Computed values

Compound, Symmetry, Method, Result
ZrTa2, Fd-3m, r²SCAN, total DOS at the Fermi energy calculated with SOC 1.84 per eV per atom; atomization energy per atom with SOC 6.79 eV per atom
monoclinic Sc2Pd2Ga3Al, "Cm, no. 8", r²SCAN, spectral extent of optical hyperbolicity 0.00 eV; average imaginary part of the interband relative permittivity (800–2500 nm) 30
La(CO3)F, P-62m, r²SCAN, elastic stiffness constant C11 164 GPa; elastic stiffness constant C12 94.9 GPa; elastic stiffness constant C13 59.9 GPa; elastic stiffness constant C33 274 GPa; elastic stiffness constant C44 37.4 GPa
monoclinic Rb3Pb2USe6, "C2/m, no. 12", r²SCAN+rVV10, maximum spin moment within an atomic sphere 1.36 μB
LaZnF5, C2/c, r²SCAN shifted to the HSE06 gap, direct absorption edge (α = 1 μm⁻¹) 8.07 eV; computed energy difference ΔE (absorption onset minus band gap) 0.51 eV; direct absorption edge (α = 10 μm⁻¹) 9.18 eV; direct contribution to the absorption coefficient at 589 nm 0.00 per μm; ideal solar cell efficiency for a 0.5 μm thick absorber with direct absorption only 0.0 %
rhombohedral CaYAsS, "R3m, no. 160", r²SCAN shifted to the HSE06 gap, refractive index in the long-wavelength limit 2.81; optical dielectric constant 7.92; refractive index at a wavelength of 589 nm 3.40; long-wavelength refractive-index anisotropy 0.128; birefringence at 589 nm 0.142; direct absorption edge (α = 1 μm⁻¹) 1.80 eV
monoclinic La4N2Te2S, "C2/m, no. 12", HSE, computed E_g (direct) 1.22 eV; computed band-gap energy (incl. SOC) 1.10 eV; computed SOC-corrected minimum direct gap 1.10 eV
Na3LuSi2O7, P63/m, r²SCAN, ab-plane effective electron mass 0.52 m_e; electron effective mass along c 0.51 m_e
monoclinic Cr5Te6Se2, "C2/m, no. 12", r²SCAN, d ln μ/d ln V of the magnetic moment μ 0.48; bulk modulus (K) 41.8 GPa
orthorhombic CaYRh6B4, "Pmmm, no. 47", r²SCAN, orbital-resolved DOS at E_F for Ca 3d (eV⁻¹ per Ca atom) 0.25; orbital-resolved DOS at E_F for Y 4d (eV⁻¹ per Y atom) 0.84; orbital-resolved DOS at E_F for Rh 4d (eV⁻¹ per Rh atom) 0.34; orbital-resolved DOS at E_F for B 2p (eV⁻¹ per B atom) 0.19
monoclinic dimanganese arsenide (Mn2As), "Pm, no. 6", r²SCAN, elastic stiffness constant C11 143 GPa; elastic stiffness constant C12 47.8 GPa; elastic stiffness constant C13 47.5 GPa; elastic stiffness constant C22 132 GPa; elastic stiffness constant C23 38.7 GPa; elastic stiffness constant C33 134 GPa
orthorhombic Bi2TiO5, "Pnma, no. 62", r²SCAN, average atomic basin volume of bismuth from Bader analysis 19.2 Å^3; average atomic basin volume of titanium from Bader analysis 7.8 Å^3; average atomic basin volume of oxygen from Bader analysis 15.0 Å^3